Simulation summary

formula	symmetry	case	theory	result
CeCl2F6	Immm, orthorhombic	-	PET-OMat, harmonic (on a structure that the potential relaxed and DFT didn't)	lowest optical phonon at Γ (negative if imaginary) by a learned potential -72 cm⁻¹; highest phonon at Γ without the LO shift by a learned potential 466 cm⁻¹; lowest phonon among the waves that double the cell (negative if imaginary) by a learned potential -88 cm⁻¹; most imaginary phonon (negative, or 0 if there is none) by a learned potential -88 cm⁻¹; top of the phonon spectrum by a learned potential 502 cm⁻¹
BiSbS2I2	P21/m, monoclinic	-	r2SCAN	electronic permittivity 8.83
La2O2Te	P-3m1	-	r²SCAN+rVV10	calculated least direct gap 1.58 eV
ordered GeI0.5Cl1.5	Cm, monoclinic	gap: HSE06, wavelength: 589, thickness: 500	an independent-particle absorption spectrum with spin-orbit coupling (r²SCAN, with HSE06's shift)	calculated height of the onset of absorption above the band gap with spin-orbit coupling 0.01 eV; birefringence at 589 nm with spin-orbit coupling 0.349